Computed values

Calculations on tetragonal Ba1 Bi2 Mn2 [I4/mmm] with hybrid DFT (HSE06) yield a theoretical band gap of 0.73 eV.
Calculations on rhombohedral Cl3 K1 Pb1 [R-3] with r2SCAN+rVV10 yield a density of 3.55 g/cm³, an energy above competing phases of 51 meV/atom and a cohesive energy of 3.35 eV/atom.
Calculations on monoclinic disodium cyanamide [C2/m] with r2SCAN+rVV10 yield a density of 2.27 g/cm³, an energy above competing phases of -164 meV/atom and a cohesive energy of 4.52 eV/atom.
Calculations on orthorhombic F1 O2 W1 [Imma] with r2SCAN+rVV10 yield a net magnetic moment of 0.00 μB/atom.
With r2SCAN+rVV10, we obtain for orthorhombic Ag1 Al1 I4 [Cmcm] (remark: without LO-TO splitting) a highest zone-center phonon frequency of 353 cm-1.
With DFT (r2SCAN), we obtain for Lu2RuTl [P4/mmm] a net magnetic moment of 0.00 μB/atom.
With hybrid DFT (HSE06), we obtain for Lu4C3 [I-43d] a theoretical band gap of 1.27 eV.
Calculations on YNi2B2 [I4/mmm] with DFT (PBE) yield a volume of 11.4 Å³/atom.
Calculations on hexagonal Li1 Mg2 Zr1 [P-6m2] with isotropic Eliashberg theory in PBEsol yield a superconducting temperature by isotropic Eliashberg theory of 2.2 K.
Calculations on tetragonal ordered Ga0.3Al0.7 [I-4m2] with DFT (r2SCAN) yield a formation energy of 0.04 eV/atom.
Calculations on cubic Al2 Li1 Pd1 [Fm-3m] with DFT (r2SCAN) yield a formation energy of -0.65 eV/atom.
With DFT (r2SCAN), we obtain for trigonal Ag1 Li1 Mg1 S2 [P3m1] a net magnetic moment of 0.00 μB/atom.
Calculations on orthorhombic I2 Na5 P1 S4 [Amm2] with r2SCAN+rVV10 yield a bulk modulus of 20 GPa.
Calculations on monoclinic Br6 Cu2 Zr1 [Cm] with r2SCAN+rVV10 yield a density of 4.72 g/cm³, an energy above competing phases of 17 meV/atom and a cohesive energy of 3.59 eV/atom.
Calculations on trigonal Ag1 Pd2 S3 [P-3m1] with DFT (r2SCAN) yield a formation energy of -0.32 eV/atom.
With an independent-particle absorption spectrum (r2SCAN, shifted to HSE06's gap), we obtain for cubic Ag3 Na1 S2 [Fd-3m] an electronic permittivity by independent particles of 6.72, a long-wave birefringence by independent particles of 0.000, a long-wave refractive index by independent particles of 2.59, a spread of the onset of absorption between polarisations of 0.00 eV and a theoretical height of the onset of absorption above the band gap of 0.49 eV.
With r2SCAN+rVV10, we obtain for LiTaN2 [R-3m] a mean electron effective mass of 0.55 m_e.
With hybrid DFT (HSE06), we obtain for orthorhombic Ba1 F6 Pb2 [Immm] a theoretical band gap of 5.82 eV.
With r2SCAN+rVV10, we obtain for orthorhombic thorium oxycarbonate [Pmm2] a lowest optical vibration of 105 cm⁻¹, a highest vibration at Γ, with the longitudinal shift of 1617 cm⁻¹ and a total width of the hyperbolic ranges of 711 cm⁻¹.
With DFT (r2SCAN), we obtain for orthorhombic Ba1 Ge1 K1 P2 [Fmmm] a formation energy of -0.76 eV/atom.
With LAK, we obtain for Cr2SeS2 [C2/c] a theoretical excess of the least direct gap over the band gap in LAK of 0.13 eV.
Calculations on B-vanadium pentoxide [C2/c] with DFT (r2SCAN) yield a static dielectric constant of 92.6. In the lab, V2O5 (Pmmn) shows a static permittivity of 14.
With hybrid DFT (HSE06), we obtain for SrP3 [C2/m] a theoretical least direct gap of 0.32 eV.
With isotropic Eliashberg theory in PBEsol, we obtain for tetragonal Hf1 Si1 Ti1 [I4/mmm] a superconducting temperature by isotropic Eliashberg theory of 1.6 K.